Compound & System & Theory & Remark & Segregation energy relative to a substitutional site in bulk NiAl (negative = favorable segregation) [eV] \\
\hline
W substituting for Al at the Σ3 (112)[1-10] symmetric tilt grain boundary in CsCl-type NiAl & substituting on the most compressed Al site, one solute atom per 0.80 nm² & r²SCAN & not checked against measurements & -0.09 \\